Simulation summary

formula	symmetry	system	method	result
Sc₂OS₂	P4/nmm	+2.4% (001) biaxial strain	hybrid DFT (HSE06)	computed smallest direct gap 0.960 eV
Pb₃Sn₂Se₂Te₃	C2/m	-	HISS	computed smallest direct gap 0.549 eV; harmonic mean of the directional hole effective masses 0.089 m0
alpha-Bi₂SeO₅	Aem2	+4.5% (010) biaxial strain	HSE06+D3(BJ)	computed smallest direct gap 4.390 eV
SbGaO2Se	P4mm	-	hybrid DFT (HSE06)	computed smallest direct gap 2.651 eV; median ħω of optical transitions 5.628 eV